| Compound | Space group | Method | Electronic DOS at the Fermi energy [per eV per atom] |
|---|---|---|---|
| Pd<sub>3</sub>As | I-4 | r²SCAN | 0.38 |